First-principles data

tetragonal (P42/nmc) Hf0.5Zr0.5O2 with Y on 6.25% of the cation sites and compensating vacancies on 1.56% of the O sites, clamped to the polar phase's (001) plane at -2% biaxial strain, in its own lowest orientation, one quasi-random Hf15Zr15Y2O63 cell; r²SCAN+rVV10; CN_eff(Y): 7.8; mean interatomic distance from Y to its bonded neighbors: 2.301 Å; CN_eff(Hf): 6.7; mean interatomic distance from Hf to its bonded neighbors: 2.127 Å; CN_eff(Zr): 7.0; mean interatomic distance from Zr to its bonded neighbors: 2.154 Å
tetragonal (P42/nmc) HfO2 with Y on 6.25% of the cation sites and compensating vacancies on 1.56% of the O sites, clamped to the polar phase's (111) plane at -3% biaxial strain, in its own lowest orientation, one quasi-random Hf30Y2O63 cell; r²SCAN+rVV10 (remark: the tetragonal cell is distorted, and is tetragonal only on average); CN_eff(Y): 7.2; mean interatomic distance from Y to its bonded neighbors: 2.303 Å; CN_eff(Hf): 6.3; mean interatomic distance from Hf to its bonded neighbors: 2.117 Å; CN_eff(O): 3.3; mean interatomic distance from O to its bonded neighbors: 2.128 Å
monoclinic (P21/c) ZrO2 with Y on 6.25% of the cation sites and Ta on 6.25% of the cation sites, clamped to the polar phase's (001) plane at -2% biaxial strain, in its own lowest orientation, one quasi-random Zr28Y2Ta2O64 cell; r²SCAN+rVV10; CN_eff(Y): 6.7; mean interatomic distance from Y to its bonded neighbors: 2.230 Å; CN_eff(Zr): 6.6; mean interatomic distance from Zr to its bonded neighbors: 2.123 Å; CN_eff(Ta): 6.5; mean interatomic distance from Ta to its bonded neighbors: 2.030 Å
polar orthorhombic Hf0.5Zr0.5O2 (space group Pca2_1) with 6.25% of the cations replaced by Y and 6.25% by Ta, (001) growth plane, 0% biaxial strain, disorder represented by a single quasi-random Hf14Zr14Y2Ta2O64 supercell; r²SCAN+rVV10; CN_eff(Y): 6.8; mean interatomic distance from Y to its bonded neighbors: 2.259 Å; CN_eff(Hf): 6.7; mean interatomic distance from Hf to its bonded neighbors: 2.132 Å; CN_eff(Zr): 6.7; mean interatomic distance from Zr to its bonded neighbors: 2.146 Å
tetragonal (P42/nmc) HfO2 with Y on 6.25% of the cation sites, Si on 3.12% of the cation sites and compensating vacancies on 1.56% of the O sites, stress-free, one quasi-random Hf29Y2SiO63 cell; r²SCAN+rVV10; CN_eff(Y): 7.9; mean interatomic distance from Y to its bonded neighbors: 2.322 Å; CN_eff(Hf): 6.6; mean interatomic distance from Hf to its bonded neighbors: 2.134 Å; CN_eff(Si): 4.0; mean interatomic distance from Si to its bonded neighbors: 1.669 Å
monoclinic (P21/c) ZrO2 with Y on 6.25% of the cation sites and compensating vacancies on 1.56% of the O sites, with the dopants filling adjacent cation planes in turn, normal to the polar phase's b axis, stress-free, Zr30Y2O63 cell; r²SCAN+rVV10; CN_eff(Y): 6.4; mean interatomic distance from Y to its bonded neighbors: 2.245 Å; CN_eff(Zr): 6.6; mean interatomic distance from Zr to its bonded neighbors: 2.140 Å; CN_eff(O): 3.4; mean interatomic distance from O to its bonded neighbors: 2.146 Å
rutile TiO2 with 2 Y for Ti and 2 interstitial Li in 8 formula units, lowest arrangement found, stress-free, space group Ima2; r²SCAN+rVV10 (remark: not checked against measurements); CN_eff(Y): 5.9; maximum displacement d_max of Y from its ideal site: 0.10 Å; maximum displacement d_max of O from its ideal site: 0.25 Å; ⟨Li–X⟩ bond length: 1.873 Å; shortest Li bond length: 1.817 Å; CN_eff(Li): 3.8
tetragonal (P42/nmc) HfO2 with Y on 12.5% of the cation sites and compensating vacancies on 3.12% of the O sites, with the dopants filling adjacent cation planes in turn, normal to the polar phase's a axis, unstrained Hf28Y4O62 supercell; r²SCAN+rVV10 (remark: the tetragonal cell is distorted, and is tetragonal only on average); CN_eff(Y): 7.2; mean interatomic distance from Y to its bonded neighbors: 2.313 Å; CN_eff(Hf): 6.7; mean interatomic distance from Hf to its bonded neighbors: 2.136 Å; CN_eff(O): 3.5; mean interatomic distance from O to its bonded neighbors: 2.152 Å
Pca2_1 Hf0.5Zr0.5O2:(Y,Ce) with 6.25% Y and 3.12% Ce on the cation sublattice and 1.56% charge-compensating V_O on the O sublattice, cell and ions relaxed to zero stress, single Zr15Hf14Y2CeO63 SQS cell; r²SCAN+rVV10; CN_eff(Y): 6.8; mean interatomic distance from Y to its bonded neighbors: 2.279 Å; CN_eff(Hf): 6.7; mean interatomic distance from Hf to its bonded neighbors: 2.130 Å; CN_eff(Zr): 6.6; mean interatomic distance from Zr to its bonded neighbors: 2.144 Å
antipolar Pbca-ZrO2 with 6.25% of the host cations replaced by yttrium and 1.56% of the oxygen sites left vacant to compensate, cell and ions relaxed to zero stress, single Zr30Y2O63 SQS cell; r²SCAN+rVV10; CN_eff(Y): 6.4; mean interatomic distance from Y to its bonded neighbors: 2.258 Å; CN_eff(Zr): 6.7; mean interatomic distance from Zr to its bonded neighbors: 2.147 Å; CN_eff(O): 3.4; mean interatomic distance from O to its bonded neighbors: 2.150 Å